Task: estimate the r2SCAN+rVV10 result for C14H16N2S2 [P21/c].
Answer: C 2p PDOS per atom integrated over occupied states 2.8, DOS-weighted average of E − E_VBM over occupied C 2p states -4.43 eV, H 1s PDOS per atom integrated over occupied states 0.7, DOS-weighted average of E − E_VBM over occupied H 1s states -5.26 eV, N 2p PDOS per atom integrated over occupied states 3.6 and DOS-weighted average of E − E_VBM over occupied N 2p states -2.52 eV

Q: What does r²SCAN give for GaLi2Pt [F-43m]?
A: The electronic density of states at the Fermi level N(EF) is 0.33 per eV per atom.

Task: estimate the GW (G0W0@r2SCAN) result for CdK2N12 [C2/m].
Answer: calculated Eg^dir 6.06 eV, quasiparticle residue at the top of the valence band 0.80, CBM quasiparticle weight Z 0.82, calculated Eg (with SOC) 6.02 eV and calculated lowest direct bandgap including spin-orbit interaction 6.06 eV

Q: What does r2SCAN+rVV10 give for Cl6HgLiNp [P312]?
A: The magnetization M is 0.00 μB per atom.

Task: estimate the r²SCAN result for LaPd6Al [P4/mmm].
Answer: Al 3p PDOS per atom integrated over occupied states 1.8 and DOS-weighted average of E − EF over occupied Al 3p states -4.02 eV

Q: What does r²SCAN give for B12SnSr [Fm-3m]?
A: The volume per atom is 10.5 A^3/atom.

Q: What does r2SCAN+rVV10 give for Hg4STe3 [P-4m2]?
A: The interband part of Im ε(ω) at a photon energy of 0.5 eV is 4.4, the interband part of Im ε(ω) at a photon energy of 0.75 eV is 4.3, the interband part of Im ε(ω) at a photon energy of 1 eV is 4.4, the interband part of Im ε(ω) at a photon energy of 1.25 eV is 5.0, the interband part of Im ε(ω) at a photon energy of 1.5 eV is 4.9 and the interband part of Im ε(ω) at a photon energy of 2 eV is 10.

Q: What does r2SCAN+U give for Li3Ni4O8 [C2/m]?
A: The electron band mass is 2.80 m₀.